First-principles data

According to optB88-vdW//rev-vdW-DF2, the reaction Ru(EtCp)* → Ru(cyclo[C(CH2CH2)CHCHCHCH])* + H* on Ru(10-11) (remark: this method puts whole depositions too far uphill) has a ΔE of reaction with adsorbates at infinite separation of -0.09 eV.
At the rev-vdW-DF2 level, cyclo[CH(SiH₃)CHCHCHCH]* to cyclo[CH(SiH₂)CHCHCHCH]* + H* over Ni-terminated δ-Ni₂Si(100) (axes b < a < c) (remark: not checked against measurements) shows a ΔE of reaction with adsorbates at infinite separation of -0.18 eV.
At the r2SCAN+rVV10 level, the reaction [C4H12NSi]* + MoCl5 → Cl* + [C4H12NSi]MoCl4* at a full inhibitor layer of (dimethylamino)trimethylsilane (bound by SiMe3(NMe2) → SiC4H12N* + CH3*; 0.9 per nm²) on bare amorphous Al2O3 (1.11 nm² cell) (remark: not checked against measurements; in the adsorbed product the ligand only bridges to the surface; one patch of a glass that a learned potential made) shows an E(adsorbed products) − E(separated reactants) of -0.32 eV.
According to rev-vdW-DF2, SiH₂F₂* ⟶ SiH₂F* + F* at the Si-terminated (011) facet of PtSi (lattice constants b < a < c) (remark: not checked against measurements) has a ΔE of reaction with adsorbates at infinite separation of -1.06 eV.
At the rev-vdW-DF2 level, *CH₂NH → *CH₂ + *NH on the Si-terminated (101̄2) facet of NbSi₂ (remark: not checked against measurements; the surface itself rearranges) shows a ΔE of reaction with adsorbates at infinite separation of -1.07 eV.
According to optB88-vdW//rev-vdW-DF2, the reaction Ti(CH3)2Cp2* → Ti(CH3)2(Cp)* + (Cp)* on Al-terminated Al3Ti(110) (remark: this method puts whole depositions too far uphill) has a ΔE of reaction with adsorbates at infinite separation of -0.31 eV.
According to r2SCAN+rVV10, the reaction O-H* + Ru(EtCp)(NC4H4) → O-Ru(EtCp)* + pyrrole (Ru(EtCp)(NC4H4) = (ethylcyclopentadienyl)(pyrrolyl)ruthenium) at a full inhibitor layer of acetic acid (bound by AcOH + OH* → C2H3O2* + H2O; 0.7 per nm²) on SiOCH, modeled as methylated amorphous SiO₂ with 2.8 Si-CH₃ and 1.4 OH per nm² (A = 1.45 nm² per cell) (remark: not checked against measurements; one patch of a glass that a learned potential made; the slab may have a lower form) has an E(adsorbed products) − E(separated reactants) of 0.44 eV and a ΔEr for non-interacting reactants going to non-interacting products of 1.44 eV.
According to RPBE//rev-vdW-DF2, the dissociation of adsorbed CH₂NH into adsorbed CH₂N and H on the N/Ti-terminated TiN(100) surface (remark: not checked against measurements) has a ΔE of reaction with adsorbates at infinite separation of 0.61 eV.
At the r2SCAN+rVV10//rev-vdW-DF2 level, the reaction iPr-dad* → 2 CH3CH(CH3)NCH* on Si-terminated CoSi2(111) (iPr-dad: 1,4-diisopropyl-1,4-diazabutadiene) (remark: not checked against measurements) shows a ΔE of reaction with adsorbates at infinite separation of -0.11 eV.
At the optB88-vdW//rev-vdW-DF2 level, the reaction Al(CH₃)₂* + TaBr₅* → Al(CH₃)₂Br* + TaBr₄* on the Al-terminated Al₃Ta(110) surface (remark: this method puts whole depositions too far uphill) shows a ΔE of reaction with adsorbates at infinite separation of -1.50 eV.
At the optB88-vdW//rev-vdW-DF2 level, cleavage of nitrogen from surface-bound HCN, with CH and N both staying adsorbed, on NiSi₂(111) terminated by silicon (remark: not checked against measurements) shows a ΔE of reaction with adsorbates at infinite separation of 0.76 eV.
According to r2SCAN+rVV10//rev-vdW-DF2, the reaction PF* → F* + P* on Ir(111) (remark: not checked against measurements) has a ΔE of reaction with adsorbates at infinite separation of 0.65 eV.
According to r2SCAN+rVV10, the etch step (*N)3SiF + HF(g) + NH3(g) → (*N)2SiF2 + *NH + NH3(g) (HF breaking the Si-N back bond, with NH3 as the proton's relay) on a-Si₃N₄ surface model with 4.3 NH₂ sites and 4.3 NH sites per nm² (Si site with initial bond lengths Si-F 1.61 Å and Si-N 1.74, 1.74, 1.75 Å, breaking the 1.74 Å bond, 1.16 nm² cell) (remark: not checked against measurements; its edge-sharing tetrahedra may be unusually reactive; one patch of a glass that a learned potential made; one site of one small amorphous model; the surface is metastable, as it has a lower form) has a ΣE(isolated products) − ΣE(isolated reactants) of -1.23 eV, a reaction energy ΔEr (free reactants to adsorbed products, desorption excluded) of -1.49 eV and a desorption energy of the gas-phase product of 0.26 eV.
According to rev-vdW-DF2, the reaction Al(CH3CH(CH2)CH3)2(Cp)* → Al(CH3CH(CH2)CH3)2* + (Cp)* on Al-terminated RuAl(100) (remark: this method puts whole depositions too far uphill) has a ΔE of reaction with adsorbates at infinite separation of 0.06 eV.
At the optB88-vdW//r2SCAN+rVV10 level, the reaction HfCl4 → HfCl3* + Cl* at a full inhibitor layer of ethanethiol (bound by EtSH + OH* → C2H5S* + H2O; 3.3 per nm²) on amorphous HfO2 with 6.7 OH per nm² (1.19 nm² cell) (remark: not checked against measurements; one patch of a glass that a learned potential made) shows an E(adsorbed products) − E(separated reactants) of -1.18 eV.
At the optB88-vdW//rev-vdW-DF2 level, the reaction Mo(N(CH3)2)2(NH3)* → Mo(N(CH3)2)2(NH2)* + H* on Mo/N-terminated β-Mo2N(001) (remark: this method puts whole depositions too far uphill) shows a ΔE of reaction with adsorbates at infinite separation of -0.17 eV.
At the rev-vdW-DF2 level, the surface reaction SiBrCl₃(ads) → SiCl₃(ads) + Br(ads) on C49-TiSi₂(021) with Si termination (lattice parameters a < c < b) (remark: not checked against measurements) shows a ΔE of reaction with adsorbates at infinite separation of -1.34 eV.
At the RPBE//rev-vdW-DF2 level, the reaction Rh(C2H4)2* → Rh(C2H4)* + C2H4* on Si-terminated MnP-type RhSi(011) (axes b < a < c) (remark: this method puts whole depositions too far uphill) shows a ΔE of reaction with adsorbates at infinite separation of -0.22 eV.
At the RPBE//rev-vdW-DF2 level, TiI₄* + H* → TiI₃* + HI* over the Al-terminated γ-TiAl (110) surface (remark: this method puts whole depositions too far uphill; may include the slab's own magnetism; an adsorbed state has a lower form, perhaps behind a barrier) shows a ΔE of reaction with adsorbates at infinite separation of 0.50 eV.
At the rev-vdW-DF2//r2SCAN+rVV10 level, the reaction CH3* + H* → CH4(g) (recombinative desorption) at neighbouring atoms of two dimers in one row (Si-CH3 and Ge-H) on otherwise clean Si(001)-(2×1) surface (A = 2.36 nm² per surface cell) (remark: not checked against measurements) shows a ΔE_rxn (separated products) of 0.84 eV, a pre-desorption reaction energy (to adsorbed products) of 0.68 eV and a desorption energy of the gaseous product of 0.16 eV.
At the optB88-vdW//rev-vdW-DF2 level, HCOO(a) → HCO(a) + O(a) on the Cu(111) facet (remark: not checked against measurements) shows a ΔE of reaction with adsorbates at infinite separation of 1.80 eV.
According to RPBE//rev-vdW-DF2, the reaction MoH2Cp2* + O* → MoH2(Cp)* + cyclo[CH(O)CHCHCHCH]* on Mo(110) (remark: this method puts whole depositions too far uphill) has a ΔE of reaction with adsorbates at infinite separation of -0.50 eV.
According to HSE06-D3(BJ)//r2SCAN+rVV10, the reaction O-H* + Ru(EtCp)2 → O-Ru(EtCp)* + EtCpH (Ru(EtCp)2 = bis(ethylcyclopentadienyl)ruthenium) at a full inhibitor layer of acetic acid (bound by AcOH + OH* → C2H3O2* + H2O; 3.4 per nm²) on amorphous WO₃ with 4.1 OH/nm² (model of the native oxide on W) (A = 1.46 nm² per cell) (remark: not checked against measurements; its electronic state is in doubt; one patch of a glass that a learned potential made) has an E(adsorbed products) − E(separated reactants) of 0.82 eV and a ΔEr for non-interacting reactants going to non-interacting products of 0.92 eV.
At the r2SCAN+rVV10 level, the reaction HfCpCl3 → Hf(C5H5)Cl2* + Cl* (HfCpCl3 = trichloro(cyclopentadienyl)hafnium) on a-TiO₂ slab with 4.1 surface OH per nm² (A = 1.46 nm² per cell) (remark: not checked against measurements; one patch of a glass that a learned potential made; the product is barely a minimum) shows an E(adsorbed products) − E(separated reactants) of -1.46 eV.